Simulation summary

compound  symmetry  case  theory  calculated E$_{gap}$ (HOMO-LUMO) [eV]
tetragonal Th$_2$SbO$_2$I  P4mm  Se incorporated on the I sublattice, substitution level 1/4  PBEsol  0.000